aqueous [SiO2(C9H6NO)(OH)]²⁻, tetrahedral, singlet, ligand bound by 1 phenolic O; ligand, in any protonation state: 8-hydroxyquinolinate by ωB97M-V/SMD//B3LYP-D4 with no outer waters → Wiberg bond order from Si to the ligand's phenolic O 0.51, Si–oxo bond order (Wiberg) 1.02, WBI of the Si–O(hydroxide) bond 0.62